Simulation summary

| compound | case | functional | remark | TS1 Gibbs energy minus the sum of the isolated reactant Gibbs energies (Ge-O formation, Ge-Ge scission, T = 25 °C) [kJ/mol] |
|---|---|---|---|---|
| the aqueous cleavage of the Ge-Ge bond of Ge(GeH3)3-GeH3 (a cluster model of germanium) by OH⁻ with N(CH3)4⁺ | 3 further explicit waters, etchant at 1 mol/L, its parts already together, direct path with no adduct | ωB97M-V/C-PCM//B3LYP-D4 | this method missed its lab check; no saddle was found, so a constrained structure stands in for it | 90.3 |